| Formula | System | Functional | Remark | Segregation energy at the most stable site, relative to a substitutional site in bulk WSi2 (negative = favorable segregation) [eV] |
|---|---|---|---|---|
| Cl replacing W at the (103)[010] STGB in C11b WSi2 | solute coverage of one atom per 1.00 nm² | PBEsol | not checked against measurements | -1.26 |